First-principles data

Task: estimate the DFT-PBEsol result for the point defect Ag_Cu in Ca₄Cu (Cc) (substitution level 1/6).
Answer: substitutional energy -0.62 eV

Task: estimate the r2SCAN+D3(BJ)-ATM result for a sheet of TaSn2S4Se2 (C2/m) (1 layer).
Answer: DOS near EF (about ±0.2 eV) 0.186 states/eV per atom